Computed values

Within PBE+D3(BJ), a freestanding sheet of InSbTe3 (R3m, #160) (1 monolayer) is found to have a ΔHf of -0.10 eV/atom.
A substitutional tellurium impurity at the phosphorus site in ZnSnP2 (P-4m2, #115) (site fraction 1/16) was studied in r2SCAN+D3(BJ), where its substitution energy equals 1.01 eV.
Within TPSS, a (10-10)-oriented surface of alpha-LiAlO2 (R-3m, #166) (8.2 Å thick) is found to have a WF of 6.05 eV.
Tl3NbS2Se2 (Fmm2, #42) was studied in GGA-PBE, where its a equals 10.80 Å, its length of lattice vector b equals 11.55 Å and its length of lattice vector c equals 7.955 Å.
Within GGA-PBEsol, Mg3AlGaO6 (Cm, #8) is found to have an a of 5.524 Å, a length of lattice vector b of 3.189 Å, a length of lattice vector c of 13.70 Å, a volumetric mass density of 3.690 g/cm³, an average nearest-neighbour interatomic distance of 1.941 Å and a mean nearest-neighbour (NN) distance of gallium for a coordination number of 5 of 1.898 Å.
A (0001)-oriented surface of AgMg3 (P63/mmc, #194) (9.7 Å thick) was studied in LDA (VWN) (remark: doubtful: it includes the strain energy of another functional's geometry), where its specific surface energy equals 0.86 J m⁻².
Within revPBE+D3(BJ), a (010)-oriented surface of In3PSb2 (Imm2, #44) (20.1 Å thick) is found to have an ionization potential of 4.44 eV.
Within r2SCAN+D3(BJ)-ATM, a (001)-oriented surface of scheelite-type ThGeO4 (8.6 Å thick) is found to have a specific surface energy of 1.21 J m⁻².